Compound; Space group; Case; Theory; Remark; Result
AgAt (silver astatide); F-43m; -; DFT-HSE06; without LO-TO splitting; highest-frequency Γ mode without LO–TO splitting 84 cm^-1
GaAl2N3; I-4m2; (001) biaxial strain, ε = -1%; DFT (LDA); -; "energy relative to the unstrained structure 1.905 meV per atom; average in-plane normal stress (+ tensile, − compressive) -2.946 GPa"
Ga4AlBP6; P3m1; -; DFT-r2SCAN; -; "lowest q = 0 optical phonon frequency ν_opt (minus sign if imaginary) 55.96 cm^-1; direction-averaged lattice contribution to the thermal conductivity at room temperature 16.55 W/(m·K); lattice thermal conductivity perpendicular to the c axis at room temperature 17.89 W/(m·K); κl,avg (300 K, no isotope scattering) 16.95 W/(m·K)"
Pt5Pd; P4/mmm; -; DFT-PBEsol; -; "ρph(300 K) in the ab plane 9.002 micro-ohm cm; c-axis resistivity due to electron-phonon scattering at room temperature 9.981 micro-ohm cm; electron-phonon coupling parameter 0.449; 300 K electron mean free path 5.977 nm"